Calculated properties

## InCuAu$_{2}$ [P4/mmm], +1% isotropic strain within the (001) plane
GGA-PBE results
average volume per atom: 17.6 Å³ per atom